DFT results

According to DFT-HSE06, sodium zinc phosphide (NaZnP) [No. 194] has a theoretical Eg (direct) of 1.93 eV.